First-principles data

When the (101̄1) facet of Ta₆Zn₇ in R3̄m, #166 (film 8.5 angstroms in thickness) is calculated with HISS, the theoretical bandgap energy is 0.00 eV.